First-principles data

We ran r2SCAN+rVV10 on a 3-atom Nb cluster on bare Si(100), with buckled dimers (p(2×2)) (lowest flat-lying form) (remark: may include a change of the surface itself; an atom lies within the surface; the flat form isn't level) and found that its shortest intracluster Nb–Nb distance is 2.65 Å, its shortest distance to a surface Si atom is 2.54 Å, its net spin magnetization of the cluster by Hirshfeld partitioning is 0.7 μ_B and its adhesion energy of the cluster to the support, without cluster relaxation energy (positive = attractive) is 12.67 eV.